ZnInGaO4 (R3m, No. 160), As_Ga defect, ordered structure, charge state +2, phonon-carrier scattering neglected, defect concentration 1×10²⁰ cm⁻³, directionally averaged
functional: HSE06 (partly with r²SCAN force constants) + T-matrix and Boltzmann transport
remark: the same calculation in r2SCAN missed its lab check on dopants that give free carriers; the defect's scattering is probably a little low; the real, disordered material conducts heat much less well
lattice thermal conductivity at room temperature with defect scattering from force-constant changes only: 22.7 W m-1 K-1

Si, Co_Si defect, 1 × 10²⁰ cm⁻³ neutral defects, each with 1 unpaired spin
functional: PBEsol (partly with r²SCAN force constants) + T-matrix and Boltzmann transport
remark: the same calculation in r2SCAN missed its lab check; leaves out scattering by the defect's spin or reorientation; rough, as its electronic state depends on the k-points
phonon thermal conductivity k_ph at room temperature for a Casimir length of 20 nm: 10.8 W m-1 K-1
phonon thermal conductivity k_ph at room temperature for a Casimir length of 100 nm: 18.7 W m-1 K-1
phonon thermal conductivity k_ph at room temperature for a Casimir length of 1000 nm: 25.5 W m-1 K-1

zinc-blende SiC, La_Si defect, 1 × 10²⁰ cm⁻³ neutral defects, each with 1 unpaired spin
functional: HSE06 (partly with r²SCAN force constants) + T-matrix and Boltzmann transport
remark: the same calculation in r2SCAN missed its lab check; leaves out scattering by the defect's spin or reorientation; may not be converged in the phonon mesh; from a small supercell, whose images affect the defect strongly
phonon thermal conductivity k_ph at room temperature for a Casimir length of 20 nm: 30.4 W m-1 K-1
phonon thermal conductivity k_ph at room temperature for a Casimir length of 100 nm: 65.5 W m-1 K-1
phonon thermal conductivity k_ph at room temperature for a Casimir length of 1000 nm: 98.0 W m-1 K-1

rutile SnO2, N_O defect, charge state -1, free-carrier scattering neglected, defect concentration 1 × 10²⁰ cm⁻³, directionally averaged
functional: HSE06 (partly with r²SCAN force constants) + T-matrix and Boltzmann transport
remark: the same calculation in r2SCAN missed its lab check on dopants that give free carriers
κ_L (300 K, defect mass perturbation only): 47.7 W m-1 K-1